crystal & space group & case & theory & remark & result & measured \\
\hline
Ga2AlBSb4 & R3m & - & PET-MAD-S 1.6 (machine-learned potential) & without LO-TO splitting & maximum zone-center phonon frequency (no LO-TO splitting) 538 cm^-1 & - \\
MgFeF$_6$ & R-3 & - & GGA-PBEsol & - & lowest Γ-point phonon frequency excluding acoustic modes (imaginary reported as negative) -172.4 cm^-1 & - \\
ICl & P21/c & - & MACE-MPA-0+D3(BJ) (machine-learned potential) & without LO-TO splitting & maximum zone-center phonon frequency (no LO-TO splitting) 324 cm^-1 & - \\
PtNiSi & F-43m & keeping the PtPdSi lattice & LAK & doubtful & magnetization M 0.1 μ_B/atom & - \\
Pt$_3$Cd$_2$Cu & P-3m1 & - & MACE-MPA-0 (machine-learned potential) & - & elastic stiffness c44 42.00 GPa; Poisson's ratio (Voigt–Reuss–Hill average) 0.372; longitudinal wave speed c$_L$ in a polycrystal 3.854 km s⁻¹; transverse acoustic velocity v$_T$ in polycrystalline form 1.741 km s⁻¹; θ$_D$ from the mean sound velocity 230.5 K & - \\
Al$_2$GeO$_5$ & Cmcm & - & HSE06+BSE & - & n(589 nm) with excitonic effects 1.870 & - \\
InCoF$_6$ & R-3 & - & LDA & doubtful: it includes the strain energy of another functional's geometry & ΔH$_f$ -2.2 eV atom⁻¹ & - \\
Cd$_2$GeSiAs$_4$ & I-4 & - & LDA & - & ΔH$_f$ -0.1 eV atom⁻¹ & - \\
BaSrMg$_4$ & Imm2 & - & rev-vdW-DF2 & - & density of states within about 0.2 eV of the Fermi energy 0.815 states/eV per atom & - \\
Nb$_4$N$_5$ & I4/m & +0.75% uniaxial strain parallel to [100] & GGA-PBEsol & without LO-TO splitting & maximum zone-center phonon frequency (no LO-TO splitting) 670 cm^-1 & - \\
LaYMn$_2$Ru$_2$P$_4$ & C222 & - & MACE-MPA-0 (machine-learned potential) & - & compression modulus 116 GPa & - \\
KClF$_6$ & R-3 & - & r²SCAN+D4 & - & static dielectric constant κ 11 & - \\
TaVSn & Imma & - & r²SCAN & - & density 11.14 g/cc; ⟨d$_{NN}$⟩ 2.708 Å; a-axis length 5.096 Å; cell length b 5.647 Å; unit-cell parameter c 7.268 Å; average nearest-neighbor distance at the 6-coordinate Sn site 2.694 Å & - \\
MgSn$_2$ & R-3m & - & vdW-DF2 & - & ΔH$_f$ 0.0 eV atom⁻¹ & - \\
NbTi$_2$C$_2$N & P3m1 & - & r²SCAN & - & theoretical band-gap energy 0.0 eV & - \\
Sc$_2$SSe$_2$ & Immm & - & r²SCAN & - & CBM effective mass 0.46 m_e & - \\
Ga$_3$AlP$_2$Sb$_2$ & R3m & - & HSE12s+SOC & doubtful: the gap is so narrow that the bands may be crossed or inverted & theoretical band-gap energy 0.1 eV & - \\
TiMo$_3$C$_2$N$_2$ & P-3m1 & - & LDA & - & density of states within about 0.2 eV of the Fermi energy 0.429 states/eV per atom & - \\
CrB-type VB & - & -0.8% uniaxial strain parallel to [010] & HISS & without LO-TO splitting & maximum zone-center phonon frequency (no LO-TO splitting) 813 cm^-1 & - \\
DyCoSi & P4/nmm & - & MS0 & - & ΔH$_f$ -0.6 eV atom⁻¹ & - \\
Sn$_4$PbSeTe$_4$ & R3m & - & r²SCAN & doubtful & hole conductivity effective mass (directional harmonic mean) 0.088 m_e & - \\
CaBeSbH & P3m1 & - & r²SCAN & - & V/N 17 Å³/atom & - \\
HfTa2Ti3N6 & P-6m2 & - & HSE & - & density of states within about 0.4 eV of the Fermi energy 0.279 states/eV per atom & - \\
W$_2$Mo & Cmmm & - & vdW-DF3-opt2 & - & density of states within about 0.2 eV of the Fermi energy 0.505 states/eV per atom & - \\
SrPdPt$_2$O$_6$ & Cmmm & +4.5% equibiaxial strain in (100) & HSE & without LO-TO splitting & maximum zone-center phonon frequency (no LO-TO splitting) 707 cm^-1 & - \\
beta-CuAlO$_2$ & - & - & LDA & doubtful: the result may owe much to the strain of another method's geometry & theoretical smallest direct gap 0.215 eV & - \\
InP & - & +1.2% [110]/[001] shear strain & GFN1-xTB (tight binding) & - & E$_{strained}$ − E$_{unstrained}$ 0.397 meV atom⁻¹; shear stress τ 0.403 GPa & - \\
kotulskite (PdTe) & P63/mmc & - & r²SCAN & - & a-axis length 4.184 Å; unit-cell parameter c 5.736 Å; density 8.938 g/cc; ⟨d$_{NN}$⟩ 2.809 Å; d$_{min}$(Pd–first shell) 2.809 Å; maximum first-shell bond length around palladium 2.868 Å & a = 4.152, c = 5.672 Å (NiAs type, 298 K), density = 9.18 g/cm³ (kotulskite, nickeline type) \\
Sr$_4$Au$_6$GaSi & Fmm2 & - & GGA-PBEsol & - & V/N 24 Å³/atom & - \\
LaLuV$_2$O$_8$ & I-4m2 & +1% equibiaxial strain in (001) & r²SCAN & - & V/N 14 Å³/atom & - \\
ZrRhSi & Pnma & - & LDA & - & theoretical band-gap energy 0.0 eV & band gap = 0 eV (Co2P type, a metal, no gap) \\
GdPt$_5$Al$_2$ & I4/mmm & - & PET-OMat-S (machine-learned potential) & - & compression modulus 167 GPa & - \\